| Compound | Symmetry | System | observed | Method | Result |
|---|---|---|---|---|---|
| ceria (CeO2) | Fm-3m | +2% biaxial strain in the (001) plane | unstrained CeO2 (Fm-3m): density 7.1 g/cm³ (theoretical full density) | r2SCAN | ρ 6.921 g/cm³; mean nearest-neighbour distance 2.376 Å; shortest center-to-vertex distance in the O coordination polyhedron 2.376 Å; maximum distance from O to its first-shell neighbors 2.376 Å; out-of-plane strain ε⊥ for the (001) orientation -1.114 % |
| tetragonal Cl4CuNa3 | I-42m | - | - | PBEsol | ρ 2.181 g/cm³; mean nearest-neighbour distance 2.444 Å; a-axis lattice constant 6.010 Å; c-axis lattice parameter 11.56 Å; mean distance between the sodium site and the 4 closest atoms 2.668 Å |
| orthorhombic Al6NiRh3 | Amm2 | - | - | r2SCAN | ρ 6.539 g/cm³; mean nearest-neighbour distance 2.536 Å; a-axis lattice constant 4.363 Å; b lattice parameter 4.363 Å; c-axis lattice parameter 14.12 Å; avg. distance from Ni to its 8 NNs 2.565 Å |
| tetragonal As4Ga5Sb | I-4 | - | - | HSE06 | ρ 5.317 g/cm³; mean nearest-neighbour distance 2.480 Å; a-axis lattice constant 9.126 Å; c-axis lattice parameter 5.775 Å; mean distance between the antimony site and the 4 closest atoms 2.623 Å |
| tetragonal Cd3HgPt4 | I4/mmm | - | - | r2SCAN | ρ 15.95 g/cm³; mean nearest-neighbour distance 2.853 Å; a-axis lattice constant 4.209 Å; c-axis lattice parameter 15.49 Å; mean distance between the mercury site and the 12 closest atoms 2.906 Å |
| V | Fddd | - | V (bc cubic, Im-3m): density 6 g/cm³ (293 K) | r2SCAN | ρ 6.303 g/cm³; mean nearest-neighbour distance 2.413 Å; a-axis lattice constant 2.413 Å; b lattice parameter 4.983 Å; c-axis lattice parameter 8.928 Å; mean distance between the vanadium site and the 10 closest atoms 2.641 Å |
| cubic MgO4Ti2 | - | +1% biaxial strain in the (110) plane | unstrained MgO4Ti2 (spinel, Fd-3m): density 4.05 g/cm³ (pycnometry) | r2SCAN | ρ 4.008 g/cm³; mean nearest-neighbour distance 1.986 Å; shortest center-to-vertex distance in the O coordination polyhedron 1.960 Å; maximum distance from O to its first-shell neighbors 2.056 Å; out-of-plane strain ε⊥ for the (110) orientation -1.035 % |
| tetragonal BeS2Zn | I-42d | - | - | r2SCAN | ρ 3.417 g/cm³; mean nearest-neighbour distance 2.173 Å; a-axis lattice constant 5.153 Å; c-axis lattice parameter 10.14 Å; mean distance between the sulfur site and the 2 closest atoms 2.123 Å |
| K2LiSb | R3m | - | - | r2SCAN | ρ 2.561 g/cm³; mean nearest-neighbour distance 3.263 Å; a-axis lattice constant 5.225 Å; mean distance between the antimony site and the 3 closest atoms 3.019 Å |
| hexagonal RuZn3 | P63/mmc | - | - | PBEsol | ρ 9.323 g/cm³; mean nearest-neighbour distance 2.621 Å; a-axis lattice constant 5.322 Å; c-axis lattice parameter 4.317 Å; mean distance between the zinc site and the 12 closest atoms 2.658 Å |
| orthorhombic Cd2Mg2STe3 | Pmm2 | - | - | r2SCAN | ρ 4.531 g/cm³; mean nearest-neighbour distance 2.697 Å; a-axis lattice constant 4.490 Å; b lattice parameter 4.507 Å; c-axis lattice parameter 12.46 Å; mean distance between the magnesium site and the 4 closest atoms 2.714 Å |
| tetragonal AsCd2I | I-42d | - | - | HSE06 | ρ 5.144 g/cm³; mean nearest-neighbour distance 2.707 Å; a-axis lattice constant 6.513 Å; c-axis lattice parameter 12.98 Å; mean distance between the iodine site and the 4 closest atoms 3.123 Å |
| rhombohedral GeY2 | R-3m | - | - | r2SCAN | ρ 4.535 g/cm³; mean nearest-neighbour distance 2.859 Å; a-axis lattice constant 4.147 Å; c-axis lattice parameter 18.47 Å; mean distance between the germanium site and the 6 closest atoms 2.859 Å |
| orthorhombic AlBGaP3 | C2221 | - | - | r2SCAN | ρ 3.250 g/cm³; mean nearest-neighbour distance 2.128 Å; a-axis lattice constant 5.205 Å; b lattice parameter 15.37 Å; c-axis lattice parameter 5.122 Å; mean first-shell distance ⟨R⟩ for the P site 2.022 Å |
| monoclinic Pb2S3SeZn2 | Pm | - | - | HSE06 | ρ 5.962 g/cm³; mean nearest-neighbour distance 2.468 Å; a-axis lattice constant 6.360 Å; b lattice parameter 4.052 Å; c-axis lattice parameter 7.786 Å; lattice angle β of the conventional cell 91.14 ° |
| WNb2Mo3 | P4/mmm | - | - | r2SCAN | ρ 11.11 g/cm³; mean nearest-neighbour distance 2.760 Å; a-axis lattice constant 3.196 Å; c-axis lattice parameter 9.619 Å; mean distance between the tungsten site and the 8 closest atoms 2.744 Å |
| rhombohedral AsBa2PS6 | R3 | - | - | rVV10 | ρ 3.551 g/cm³; mean nearest-neighbour distance 2.343 Å; a-axis lattice constant 6.846 Å; c-axis lattice parameter 19.80 Å; mean distance between the barium site and the 6 closest atoms 3.395 Å |
| hexagonal SeTi2 | P63/mmc | - | - | r2SCAN | ρ 5.513 g/cm³; mean nearest-neighbour distance 2.592 Å; a-axis lattice constant 3.284 Å; c-axis lattice parameter 11.27 Å; mean distance between the titanium site and the 3 closest atoms 2.592 Å |
| BaSeBr | Immm | - | - | r2SCAN | ρ 4.433 g/cm³; mean nearest-neighbour distance 2.992 Å; a-axis lattice constant 4.646 Å; b lattice parameter 6.180 Å; c-axis lattice parameter 15.46 Å; mean first-shell distance ⟨R⟩ for the Se site 2.404 Å |
| Sr2PtO4 | Cmmm | - | - | r2SCAN | ρ 6.128 g/cm³; mean nearest-neighbour distance 2.193 Å; a-axis lattice constant 7.358 Å; b lattice parameter 9.628 Å; c-axis lattice parameter 3.322 Å; mean distance between the strontium site and the 6 closest atoms 2.492 Å |
| cubic Al3As4In | P-43m | +0.8% uniaxial strain along [001] | - | r2SCAN | ρ 4.252 g/cm³; mean nearest-neighbour distance 2.489 Å; shortest center-to-vertex distance in the Al coordination polyhedron 2.471 Å; maximum distance from Al to its first-shell neighbors 2.472 Å; mean transverse strain ε_trans -0.261 % |
| monoclinic C4GeSn5 | Cm | - | - | r2SCAN | ρ 6.540 g/cm³; mean nearest-neighbour distance 2.235 Å; a-axis lattice constant 12.33 Å; b lattice parameter 3.705 Å; c-axis lattice parameter 9.129 Å; lattice angle β of the conventional cell 119.6 ° |
| orthorhombic AsGa3S2 | Immm | - | - | r2SCAN | ρ 5.333 g/cm³; mean nearest-neighbour distance 2.588 Å; a-axis lattice constant 3.712 Å; b lattice parameter 5.229 Å; c-axis lattice parameter 11.17 Å; mean distance between the gallium site and the 6 closest atoms 2.625 Å |
| rhombohedral Se3SnTeZn3 | R3m | - | - | r2SCAN | ρ 5.140 g/cm³; mean nearest-neighbour distance 2.535 Å; a-axis lattice constant 4.095 Å; c-axis lattice parameter 45.34 Å; mean distance between the tin site and the 4 closest atoms 3.009 Å |
| orthorhombic Ir2Pt | Immm | - | - | r2SCAN | ρ 22.05 g/cm³; mean nearest-neighbour distance 2.713 Å; a-axis lattice constant 2.753 Å; b lattice parameter 3.861 Å; c-axis lattice parameter 8.211 Å; mean distance between the platinum site and the 12 closest atoms 2.744 Å |
| orthorhombic La2MgY | Pmmm | - | - | r2SCAN | ρ 4.876 g/cm³; mean nearest-neighbour distance 3.525 Å; a-axis lattice constant 3.775 Å; b lattice parameter 4.847 Å; c-axis lattice parameter 7.277 Å; mean distance between the magnesium site and the 12 closest atoms 3.589 Å |
| monoclinic SbSrZn | C2/m | - | - | HSE06 | ρ 5.091 g/cm³; mean nearest-neighbour distance 2.888 Å; a-axis lattice constant 11.10 Å; b lattice parameter 4.695 Å; c-axis lattice parameter 6.968 Å; lattice angle β of the conventional cell 99.19 ° |
| cubic AgCaCdY | F-43m | - | - | r2SCAN | ρ 5.715 g/cm³; mean nearest-neighbour distance 3.206 Å; a-axis lattice constant 7.404 Å; mean distance between the cadmium site and the 8 closest atoms 3.206 Å |
| tetragonal BCoLuN | P4/nmm | - | - | r2SCAN | ρ 10.10 g/cm³; mean nearest-neighbour distance 1.836 Å; a-axis lattice constant 3.395 Å; c-axis lattice parameter 7.382 Å; mean distance between the lutetium site and the 5 closest atoms 2.381 Å |
| hexagonal InPtZr | P63/mmc | - | - | r2SCAN | ρ 11.45 g/cm³; mean nearest-neighbour distance 2.820 Å; a-axis lattice constant 4.761 Å; c-axis lattice parameter 5.927 Å; mean distance between the platinum site and the 11 closest atoms 2.992 Å |
| rhombohedral RuTi2V2 | R-3m | - | - | r2SCAN | ρ 6.882 g/cm³; mean nearest-neighbour distance 2.440 Å; a-axis lattice constant 4.436 Å; c-axis lattice parameter 12.69 Å; mean distance between the vanadium site and the 14 closest atoms 2.840 Å |
| tetragonal Bi6Ga7P | I-4m2 | - | - | r2SCAN | ρ 6.980 g/cm³; mean nearest-neighbour distance 2.680 Å; a-axis lattice constant 4.400 Å; c-axis lattice parameter 43.58 Å; mean distance between the bismuth site and the 4 closest atoms 2.728 Å |